Simulation summary

GaP (gallium monophosphide) [F4̄3m, No. 216], interstitial Ni atom at the Ga-type core of a perfect 60-degree dislocation, Burgers vector 1/2⟨110⟩, line along ⟨110⟩, glide plane (111), core structure: glide set, with a 5/7 ring and a single period, one defect per 15.4 Å of line by HSE06 on r²SCAN geometries (remark: not checked against measurements) => most stable charge state at the dislocation core with the Fermi level at mid-gap 0.00 e, equilibrium charge state q in the bulk for E_F = E_VBM + E_g/2 0.00 e, 0/-1 charge-state transition energy at the dislocation core, referenced to the bulk valence band edge 1.21 eV, ε(+1/0) − E_VBM in the bulk 0.70 eV
an extra Ag atom in amorphous La2Si2O7, Fermi level at mid-gap by HSE06 on r²SCAN geometries (remark: not checked against measurements; a learned potential made the glass) => stable charge state q 1 e
excess Mn atom in non-crystalline InGaZnO₄, Fermi level at mid-gap by r²SCAN+rVV10 on r²SCAN geometries (remark: not checked against measurements; a learned potential made the glass) => stable charge state q 3 e
an extra Rh atom in amorphous SiBCN with 8% H, Fermi level at mid-gap by r²SCAN+rVV10 on r²SCAN geometries (remark: not checked against measurements; the glass is a bond-switching model; no lower charge was tried; the guest binds to a flaw of the glass in some cells; charge or spin leaves the guest in some cells; an electronic state is unsure) => stable charge state q 1 e